Within r2SCAN on PBEsol geometries, Ga solute substituting for Pt at the 60° dislocation with Burgers vector 1/2⟨110⟩ in Pt (space group Fm-3m) (b = 1/2⟨110⟩, line direction ⟨110⟩, slip plane (111), defect spacing of 8.3 Å along the line) (remark: this method missed its lab check in other metals) is found to have a dislocation binding energy Eb (Eb > 0 means attraction) of 0.15 eV.